With ωB97M-V//ωB97X-D3(BJ), we obtain for the gas-phase ion-pair formation e⁻ + Nb(NtBu)(NEt2) → Nb(NEt2)⁺ (rearranged) + NtBu⁻ + e⁻ (remark: not checked against measurements; a ground state's spin is unsure) a thermochemical threshold E$_{th}$(0 K) of 10.34 eV.
With B2GP-PLYP-D3(BJ)//ωB97X-D3(BJ), we obtain for the gas-phase dissociative electron attachment e⁻ + AlCl2(NHtBu) → AlCl2 + NHtBu⁻ (remark: not checked against measurements) a thermochemical threshold E$_{th}$(0 K) of 3.58 eV.